Simulation summary

* Si vacancy near the Si4O5N2/Si(001) interface, depth 0.6 Å in Si (interface 2), 2 O + 2 Si coordination: HISS (remark: one site in one model; shallow levels aren't counted; a nearby site is lower; a lower state of another sort isn't counted; the defect moves or rebonds away from this site; includes a wider rearrangement of the stack; probably a metastable form) q(EF = EC), Si -2 e